| crystal | system | theory | remark | reaction energy to the adsorbed product in its lowest form found [eV] |
|---|---|---|---|---|
| W(110) with its terrace covered by 0.9 Cl per nm² | etch step *WCl3 + *Cl → WCl4(g) (the W is an adatom, and takes Cl from the terrace), 1.13 nm² surface cell | rev-vdW-DF2//r²SCAN+rVV10 | not checked against measurements; a structure isn't fully relaxed; its electronic state is in doubt | 0.55 |